crystal & space group & method & energy offset between the first and second valence bands [eV] \\
\hline
MgSe & I4/m & r2SCAN+rVV10 & 0.01 \\
C12H16OSe2 & P-1 & r2SCAN+rVV10 & 0.16 \\
BaSe3 & P-421m & r2SCAN+rVV10 & 0.00 \\
RbK2In3F12 & R-3m & DFT (r2SCAN) & 0.00 \\